Computed values

protolytic elimination of HCl from SnH₂Cl₂ + H₂ to form SnH₃Cl in the gas phase | ωB97X-D3(BJ) | length of the reacting Sn–Cl bond in the first reactant: 2.31 Å | first-reactant Mayer bond order for the Sn–Cl bond that undergoes reaction: 0.98 | Hirshfeld charge of Sn in the first reactant: 0.52 e | bond length r(H–H) for the reacting bond of reactant 2: 0.76 Å | bond order (Mayer) of the second reactant's H-H bond involved in the reaction: 1.00
the transition state of the gas-phase ligand exchange Sn(CH3)Cl3 + Al(CH3)3 → Sn(CH3)2Cl2 + Al(CH3)2Cl, singlet path | ωB97X-D3(BJ) | breaking Sn–Cl bond length: 2.55 Å | Mayer bond order for the Sn-Cl bond being cleaved: 0.53 | breaking Al–C bond length: 2.16 Å | Mayer bond order for the Al-C bond being cleaved: 0.52 | Sn-C distance (forming bond): 2.36 Å | Mayer bond order of the forming Sn-C bond: 0.63